{"compound": "amorphous In-Ga-Zn oxide (In:Ga:Zn = 2:1:1)", "system": "O atom (bonded to 1 In, 1 Ga and 1 Zn; 2.51 Å from the defect) at interstitial H (charge -1; as a hydroxyl; nearest metals Zn at 2.3 Å, In at 2.6 Å, In at 2.7 Å, In at 3.0 Å and In at 3.0 Å)", "method": "r²SCAN", "remark": "such values missed their lab check; a learned potential made the glass; it may ionize in a larger cell; metals trap two of the electrons, and in HSE06 such forms are almost never as stable as charge +1", "¹⁷O quadrupole coupling C_Q (eQV_zz/h) [MHz]": 4.63, "η (EFG)": 0.21}
{"compound": "a-InGaO (In:Ga = 3:1)", "system": "O atom (bonded to 2 In and 1 Ga at 1.94 to 2.12 Å), defect-free, quenched sample 4", "method": "LAK on r2SCAN geometries", "remark": "such values missed their lab check; a learned potential made the glass", "¹⁷O quadrupole coupling C_Q (eQV_zz/h) [MHz]": 4.50}
{"compound": "amorphous In-Ga-Zn oxide (In:Ga:Zn = 2:2:1)", "system": "O atom (bonded to 1 Ga and 2 Zn at 1.88 to 2.03 Å), defect-free, quenched sample 1", "method": "r²SCAN", "remark": "such values missed their lab check; a learned potential made the glass", "¹⁷O quadrupole coupling C_Q (eQV_zz/h) [MHz]": -3.24, "η (EFG)": 0.61}
{"compound": "amorphous InGaZnO_x (In/Ga/Zn molar ratio 1/3/6)", "system": "O atom (bonded to 1 In and 3 Zn; 3.27 Å from the defect) at an O vacancy (charge +2; the missing O was bonded to 1 Ga and 3 Zn; nearest metals Ga at 2.1 Å, Zn at 2.4 Å, Zn at 2.4 Å, Zn at 2.6 Å and Zn at 2.9 Å)", "method": "r²SCAN", "remark": "such values missed their lab check; a learned potential made the glass; includes a lasting rearrangement of the glass", "¹⁷O quadrupole coupling C_Q (eQV_zz/h) [MHz]": 2.01, "η (EFG)": 0.26}
{"compound": "a-InGaO (In:Ga = 1:2)", "system": "O atom (bonded to 1 In and 2 Ga at 1.85 to 2.08 Å), defect-free, quenched sample 2", "method": "r²SCAN", "remark": "such values missed their lab check; a learned potential made the glass", "¹⁷O quadrupole coupling C_Q (eQV_zz/h) [MHz]": 5.23, "η (EFG)": 0.62}
{"compound": "amorphous InGaZnO_x (In/Ga/Zn molar ratio 10/1/1)", "system": "O atom (bonded to 2 In and 1 Ga; 2.89 Å from the defect) at an O vacancy holding two H (charge +2; as one H on metal and a hydroxyl; the missing O was bonded to 3 In; nearest metals In at 1.8 Å, In at 2.3 Å, In at 2.3 Å, In at 3.2 Å and In at 3.6 Å)", "method": "LAK on r2SCAN geometries", "remark": "such values missed their lab check; a learned potential made the glass", "¹⁷O quadrupole coupling C_Q (eQV_zz/h) [MHz]": 4.53}
{"compound": "low-density a-InGaZnO4 model with ρ = 4.75 g·cm⁻³", "system": "O atom (neighbours Ga at 1.84 Å (which has 3 O), Zn at 1.84 Å (3 O), In at 2.07 Å (5 O); 2.57 Å from the defect) at an O vacancy holding one H (charge +1; as H on metal; the missing O was bonded to 1 Ga and 3 Zn; nearest metals Ga at 1.7 Å, Zn at 2.0 Å, Zn at 2.3 Å, Zn at 2.6 Å and Ga at 3.8 Å)", "method": "HSE06 on r2SCAN geometries", "remark": "such values missed their lab check; a learned potential made the glass", "¹⁷O quadrupole coupling C_Q (eQV_zz/h) [MHz]": 4.23, "η (EFG)": 0.34}
{"compound": "a-GaZnO (Ga:Zn = 1:5)", "system": "O atom (bonded to 1 Ga and 2 Zn; 3.26 Å from the defect) at an O vacancy (charge 0; the missing O was bonded to 1 Ga and 2 Zn; nearest metals Ga at 1.6 Å, Zn at 1.6 Å, Zn at 1.7 Å, Zn at 3.2 Å and Ga at 3.3 Å)", "method": "HSE06 on r2SCAN geometries", "remark": "such values missed their lab check; a learned potential made the glass; the sign means little, as η is near 1", "¹⁷O quadrupole coupling C_Q (eQV_zz/h) [MHz]": 4.92}
{"compound": "a-InZnO (In:Zn = 2:1)", "system": "O atom (bonded to 2 In and 2 Zn; 2.77 Å from the defect) at interstitial H (charge -1; as H on metal; nearest metals Zn at 1.6 Å, In at 2.1 Å, In at 3.1 Å, In at 3.6 Å and Zn at 3.6 Å)", "method": "HSE06 on r2SCAN geometries", "remark": "such values missed their lab check; a learned potential made the glass; usually not the lowest form at this charge; the sign means little, as η is near 1", "¹⁷O quadrupole coupling C_Q (eQV_zz/h) [MHz]": 1.27}
{"compound": "amorphous InGaZnO_x (In/Ga/Zn molar ratio 4/2/3)", "system": "O atom (bonded to 2 In and 2 Zn; 3.73 Å from the defect) at interstitial H (charge +1; as a hydroxyl; nearest metals Zn at 2.3 Å, In at 2.6 Å, In at 2.6 Å, Zn at 2.6 Å and In at 3.0 Å)", "method": "HSE06 on r2SCAN geometries", "remark": "such values missed their lab check; a learned potential made the glass; the structure isn't a minimum in HSE06; includes a lasting rearrangement of the glass", "¹⁷O quadrupole coupling C_Q (eQV_zz/h) [MHz]": 2.84}
{"compound": "amorphous InGaZnO_x (In/Ga/Zn molar ratio 2/3/1)", "system": "O atom (bonded to 3 In at 2.05 to 2.16 Å), defect-free, quenched sample 2", "method": "LAK on r2SCAN geometries", "remark": "such values missed their lab check; a learned potential made the glass", "¹⁷O quadrupole coupling C_Q (eQV_zz/h) [MHz]": 5.44}
{"compound": "amorphous InGaZnO_x (In/Ga/Zn molar ratio 5/1/6)", "system": "O atom (bonded to 2 In and 2 Zn; 3.77 Å from the defect) at interstitial H (charge -1; as a hydroxyl; nearest metals Zn at 2.3 Å, Zn at 2.3 Å, Zn at 2.5 Å, In at 2.6 Å and Ga at 2.7 Å)", "method": "HSE06 on r2SCAN geometries", "remark": "such values missed their lab check; a learned potential made the glass; it may ionize in a larger cell; metals trap two of the electrons, and in HSE06 such forms are almost never as stable as charge +1; includes a lasting rearrangement of the glass; the sign means little, as η is near 1", "¹⁷O quadrupole coupling C_Q (eQV_zz/h) [MHz]": -0.97}
{"compound": "amorphous InGaZnO_x (In/Ga/Zn molar ratio 1/3/2)", "system": "O atom (bonded to 1 In, 1 Ga and 2 Zn; 3.64 Å from the defect) at interstitial H (charge -1; as H on metal; nearest metals Zn at 1.6 Å, Ga at 1.8 Å, Zn at 2.8 Å, Zn at 2.9 Å and Ga at 2.9 Å)", "method": "HSE06 on r2SCAN geometries", "remark": "such values missed their lab check; a learned potential made the glass; usually not the lowest form at this charge", "¹⁷O quadrupole coupling C_Q (eQV_zz/h) [MHz]": -4.01}
{"compound": "a-InZnO (In:Zn = 1:5)", "system": "O atom (bonded to 1 In and 3 Zn; 3.44 Å from the defect) at interstitial H (charge -1; as H on metal; nearest metals Zn at 1.6 Å, Zn at 1.7 Å, Zn at 2.7 Å, Zn at 2.7 Å and Zn at 2.8 Å)", "method": "HSE06 on r2SCAN geometries", "remark": "such values missed their lab check; a learned potential made the glass; usually not the lowest form at this charge; the sign means little, as η is near 1", "¹⁷O quadrupole coupling C_Q (eQV_zz/h) [MHz]": -2.80}
{"compound": "amorphous InGaZnO_x (In/Ga/Zn molar ratio 5/1/3)", "system": "O atom (bonded to 2 In and 1 Zn; to 3 In and 1 Zn without the defect; 2.76 Å from the defect) at an O vacancy (charge +2; the missing O was bonded to 3 In; nearest metals In at 2.3 Å, In at 2.6 Å, In at 2.6 Å, Zn at 2.9 Å and In at 2.9 Å)", "method": "LAK on r2SCAN geometries", "remark": "such values missed their lab check; a learned potential made the glass", "¹⁷O quadrupole coupling C_Q (eQV_zz/h) [MHz]": 3.80}
{"compound": "amorphous InGaZnO_x (In/Ga/Zn molar ratio 3/1/1)", "system": "O atom (bonded to 4 In; 2.92 Å from the defect) at interstitial H (charge +1; as a hydroxyl; nearest metals In at 2.6 Å, In at 2.6 Å, In at 2.8 Å, In at 2.9 Å and In at 3.1 Å)", "method": "r²SCAN", "remark": "such values missed their lab check; a learned potential made the glass", "¹⁷O quadrupole coupling C_Q (eQV_zz/h) [MHz]": 0.99, "η (EFG)": 0.40}